Within HSE06 on r2SCAN geometries, an O atom (bonded to 2 Ga and 1 Zn; 2.74 Å from the defect) at an O vacancy holding one H (charge -1; as H on metal; the missing O was bonded to 1 In and 2 Ga; nearest metals Ga at 1.5 Å, Zn at 1.6 Å, Zn at 2.3 Å, Ga at 2.5 Å and Ga at 3.0 Å) in amorphous form of InGaZnO4 (remark: such values missed their lab check; a learned potential made the glass; metals trap two of the electrons, and in HSE06 such forms are almost never as stable as charge +1) is found to have an oxygen-17 quadrupolar coupling C_Q of 4.27 MHz.